CuIn₅ intermetallic [P4/mmm]; PET-OMat-S (machine-learned potential); ΔH_f: 0.04 eV per atom
α-N [Pa3̄]; vdW-DF-cx (remark: doubtful: the result may have an error that comes from the set-up or the analysis); minimum optical phonon frequency ω_min at the Γ point (imaginary modes negative): 43.60 1/cm
Nb₃V₂Cr intermetallic [Cmmm], biaxially strained by +1.2% in the (001) plane; rMS-RPBEl (remark: doubtful: it relaxed to a cell whose proportions differ from the given one's by over 8%); density of states within about 0.2 eV of the Fermi energy: 1.531 states/eV per atom; strain energy per atom: 3.313 meV/atom; mean in-plane stress σ_∥ (positive = tensile): 2.976 GPa
vanadium indium fluoride (VInF₃) [Pm3̄m], biaxially strained by -2% in the (111) plane; PBEsol+U; maximum local spin moment: 2.724 μ_B; strain energy per atom: 2.659 meV/atom; mean in-plane stress σ_∥ (positive = tensile): -1.571 GPa
HfRhBi intermetallic [F4̄3m], same cell size and shape as HfRhSb; DFT (LDA) (remark: without LO-TO splitting); maximum zone-center phonon frequency (no LO-TO splitting): 215 1/cm
Ga₃InNAs₃ [Amm2]; PET-MAD-S 1.6 (machine-learned potential); V/N: 21.1 A^3/atom
ordered CaZr₀.₅Ti₀.₅N₂ [P4mm]; HSE03; calculated minimum direct band gap: 1.932 eV
lanthanum tantalum germanide (LaTaGe) [P4/nmm]; DFT-r2SCAN; e-ph resistivity at room temperature (I ∥ ab): 37.48 μΩ·cm; phonon-limited electrical resistivity ρ_c at room temperature: 101.6 μΩ·cm; EPC constant λ: 0.410; electron MFP at room temperature: 5.492 nm